Relaxed structures from a DFT study of these cases:
- H2 adsorbed on a disordered RuO2 layer on Ru(0001), with 3.8 OH per nm² (a model of ruthenium's native oxide), carrying the product of O-H* + MoF6 → O-MoF5* + HF
- the reaction MoF5* + H2 → MoHF4* + HF on a disordered RuO2 layer on Ru(0001), with 3.8 OH per nm² (a model of ruthenium's native oxide), carrying the product of O-H* + MoF6 → O-MoF5* + HF

They can include metastable forms and reference structures, such as a clean host or a free molecule. Learned potentials proposed many of the starting structures, and made any amorphous part.

A slab (F4H6MoO35Ru91, net moment 3.8 μB), relaxed in r2SCAN+rVV10 with the first 25 atoms held:
137
Lattice="13.485 0 0 -6.7425 11.6784 0 0 0 30" pbc="T T F"
Ru 1.348 0.779 6
Ru 4.045 0.779 6
Ru 6.742 0.779 6
Ru 9.439 0.779 6
Ru 12.136 0.779 6
Ru 0 3.114 6
Ru 2.697 3.114 6
Ru 5.394 3.114 6
Ru 8.091 3.114 6
Ru 10.788 3.114 6
Ru -1.349 5.45 6
Ru 1.348 5.45 6
Ru 4.045 5.45 6
Ru 6.742 5.45 6
Ru 9.439 5.45 6
Ru -2.697 7.786 6
Ru 0 7.786 6
Ru 2.697 7.786 6
Ru 5.394 7.786 6
Ru 8.091 7.786 6
Ru -4.046 10.121 6
Ru -1.349 10.121 6
Ru 1.348 10.121 6
Ru 4.045 10.121 6
Ru 6.742 10.121 6
Ru 5.385 1.561 8.03
Ru 1.338 3.895 8.025
Ru 4.036 3.901 8.04
Ru 9.43 3.88 8.016
Ru -2.681 6.225 8.025
Ru -0.021 6.243 8.031
Ru 2.729 6.236 8.045
Ru -4.046 8.541 8.049
Ru -1.349 8.565 8.05
Ru 1.352 8.575 8.039
Ru 6.745 8.559 8.02
Ru -5.374 10.917 8.034
Ru -2.703 10.888 8.035
Ru 0.007 1.539 8.07
Ru 8.098 1.549 8.066
Ru 10.781 1.546 8.07
Ru 2.667 1.565 8.072
Ru -1.359 3.897 8.059
Ru 6.747 3.881 8.063
Ru 5.412 6.208 8.075
Ru 8.072 6.242 8.059
Ru 4.074 8.59 8.061
Ru 0.002 10.891 8.063
Ru 2.713 10.889 8.09
Ru 5.394 10.913 8.063
Ru 9.437 5.42 10.036
Ru 1.345 5.524 10.02
Ru 6.681 0.75 10.109
Ru 4.035 0.866 10.103
Ru 5.383 3.089 10.106
Ru 8.094 3.057 10.118
Ru 10.741 3.096 10.056
Ru -0.031 3.19 10.076
Ru 2.606 3.168 10.136
Ru 6.769 5.359 10.148
Ru -2.694 7.731 10.097
Ru 5.436 7.697 10.144
Ru -0.009 7.8 10.117
Ru 2.77 7.788 10.085
Ru -3.987 10.061 10.105
Ru -1.303 10.127 10.149
Ru 6.83 10.252 10.054
Ru 1.307 0.833 10.232
Ru 9.435 0.844 10.197
Ru 12.165 0.812 10.177
Ru -1.304 5.442 10.173
Ru 4.101 5.456 10.156
Ru 8.159 7.79 10.158
Ru 1.248 10.029 10.168
Ru 4.255 10.056 10.269
O 2.626 10.765 11.378
O -0.603 4.26 11.777
O -2.765 9.859 11.817
O 8.881 2.157 11.949
O 9.497 5.107 11.95
O 6.576 0.531 12.024
O 3.997 1.307 11.979
O 1.2 6.057 11.987
O 2.977 7.927 12.033
O 2.245 3.479 12.105
O 5.712 7.384 12.057
O 11.901 1.144 12.192
O 8.408 7.645 12.173
O 5.077 9.997 12.172
O 1.31 1.048 12.259
Ru 4.113 3.264 12.343
O 6.861 4.792 12.282
Ru 6.795 8.947 12.266
Ru -3.911 11.507 12.343
O 4.165 5.291 12.393
Ru 6.539 11.4 12.356
Ru 6.858 2.41 12.466
Ru -3.034 8.017 12.638
Ru -2.151 5.49 12.719
Ru -0.283 7.501 12.658
Ru 1.749 9.374 12.737
Ru -0.814 10.392 12.75
O -5.397 10.297 12.887
Ru 0.856 4.542 13.159
Ru 2.657 6.434 13.224
O 10.98 3.682 13.338
Ru 8.247 5.821 13.282
Ru 5.796 5.967 13.49
O 5.335 2.701 13.567
O -1.453 8.674 13.572
Ru 12.069 2.103 13.825
Ru 9.316 2.738 13.783
O -0.54 5.828 13.781
O -3.402 6.506 13.827
O 1.287 7.812 13.815
H 3.007 9.627 13.797
O 0.713 10.547 13.813
O -2.449 11.23 13.845
H 7.748 0.698 14.129
O 0.107 3.038 14.063
H 4.553 0.433 14.155
O 7.662 1.674 14.216
O 12.951 0.346 14.342
O 8.406 4.214 14.324
O 7.208 6.878 14.437
O 4.193 7.182 14.383
F 6.066 9.18 14.431
O 2.312 4.885 14.561
H 5.709 3.897 14.798
H 5.578 11.457 14.817
O 10.555 1.894 14.894
O 5.577 4.842 14.99
Mo 4.378 8.706 15.334
H 1.969 5.206 15.407
F 4.181 10.559 15.542
F 2.813 8.48 16.317
F 5.413 8.207 16.764

A slab (F4H6MoO35Ru91, net moment 2.9 μB), relaxed in r2SCAN+rVV10 with the first 25 atoms held:
137
Lattice="13.485 0 0 -6.7425 11.6784 0 0 0 30" pbc="T T F"
Ru 1.348 0.779 6
Ru 4.045 0.779 6
Ru 6.742 0.779 6
Ru 9.439 0.779 6
Ru 12.136 0.779 6
Ru 0 3.114 6
Ru 2.697 3.114 6
Ru 5.394 3.114 6
Ru 8.091 3.114 6
Ru 10.788 3.114 6
Ru -1.349 5.45 6
Ru 1.348 5.45 6
Ru 4.045 5.45 6
Ru 6.742 5.45 6
Ru 9.439 5.45 6
Ru -2.697 7.786 6
Ru 0 7.786 6
Ru 2.697 7.786 6
Ru 5.394 7.786 6
Ru 8.091 7.786 6
Ru -4.046 10.121 6
Ru -1.349 10.121 6
Ru 1.348 10.121 6
Ru 4.045 10.121 6
Ru 6.742 10.121 6
Ru 5.385 1.56 8.031
Ru 1.338 3.898 8.025
Ru 4.034 3.901 8.041
Ru 9.432 3.879 8.013
Ru -2.68 6.225 8.025
Ru -0.019 6.243 8.031
Ru 2.731 6.237 8.049
Ru -4.043 8.543 8.043
Ru -1.348 8.567 8.048
Ru 1.355 8.572 8.039
Ru 6.745 8.558 8.017
Ru -5.375 10.917 8.036
Ru -2.702 10.889 8.037
Ru 0.006 1.539 8.066
Ru 8.098 1.549 8.066
Ru 10.781 1.545 8.072
Ru 2.666 1.567 8.073
Ru -1.36 3.897 8.058
Ru 6.744 3.881 8.062
Ru 5.411 6.208 8.074
Ru 8.073 6.237 8.055
Ru 4.072 8.589 8.066
Ru 0.003 10.891 8.065
Ru 2.708 10.888 8.098
Ru 5.394 10.915 8.065
Ru 9.436 5.417 10.037
Ru 1.352 5.526 10.025
Ru 6.682 0.753 10.111
Ru 4.032 0.869 10.099
Ru 5.38 3.089 10.107
Ru 8.094 3.059 10.116
Ru 10.742 3.093 10.058
Ru -0.032 3.188 10.074
Ru 2.601 3.169 10.139
Ru 6.773 5.361 10.145
Ru -2.688 7.734 10.095
Ru 5.432 7.699 10.142
Ru -0.009 7.795 10.11
Ru 2.771 7.793 10.098
Ru 8.158 7.782 10.128
Ru -3.99 10.061 10.104
Ru -1.306 10.13 10.15
Ru 6.825 10.245 10.059
Ru 1.305 0.833 10.222
Ru 12.166 0.815 10.178
Ru 9.431 0.851 10.199
Ru -1.298 5.438 10.173
Ru 4.101 5.456 10.16
Ru 1.245 10.019 10.178
Ru 4.251 10.06 10.266
O 2.606 10.783 11.384
O -0.589 4.272 11.768
O -2.748 9.899 11.815
O 6.572 0.571 12.031
O 3.981 1.308 11.975
O 8.879 2.184 11.954
O 9.491 5.109 11.954
O 1.225 6.073 11.998
O 5.684 7.388 12.05
O 2.234 3.474 12.11
O 8.413 7.657 12.139
O 2.973 7.98 12.058
O 11.892 1.124 12.198
O 5.065 9.993 12.16
O 1.287 1.032 12.257
Ru 4.104 3.273 12.344
O 6.885 4.795 12.283
Ru 6.791 8.937 12.261
Ru -3.929 11.514 12.347
O 4.158 5.291 12.406
Ru 6.521 11.375 12.369
Ru 6.853 2.464 12.456
Ru -0.256 7.506 12.642
Ru -3.035 8.056 12.62
Ru -2.16 5.505 12.705
Ru 1.713 9.425 12.743
Ru -0.828 10.445 12.768
O -5.415 10.267 12.907
Ru 0.851 4.547 13.162
Ru 2.661 6.48 13.248
O 10.995 3.687 13.32
Ru 8.249 5.869 13.263
O 5.328 2.732 13.545
Ru 5.79 5.95 13.477
O -1.444 8.691 13.538
Ru 12.062 2.097 13.824
Ru 9.315 2.785 13.778
O -0.545 5.849 13.762
O -3.399 6.548 13.804
O 1.276 7.839 13.81
O 0.686 10.58 13.828
O -2.466 11.245 13.86
O 0.098 3.039 14.048
H 5.299 9.036 14.113
H 4.52 0.451 14.178
H 7.728 0.774 14.151
O 7.645 1.748 14.231
F 3.302 9.733 14.213
O 8.437 4.286 14.343
O 7.131 7.017 14.344
O 12.936 0.331 14.355
O 4.331 7.017 14.452
O 2.299 4.904 14.569
O 10.538 1.917 14.889
O 5.703 4.752 14.944
H 5.645 11.436 14.915
H 6.469 4.154 14.982
H 1.936 5.202 15.414
Mo 4.368 8.527 15.449
F 5.185 10.084 16.101
F 2.685 8.598 16.193
F 5.33 7.69 16.764
